| Crystal | Functional | Depth of the Fermi level in the slab's own bands [eV] |
|---|---|---|
| Sc3Si5 on Si, doped to 3 × 10²⁰ cm⁻³ | PBEsol | 0.020 |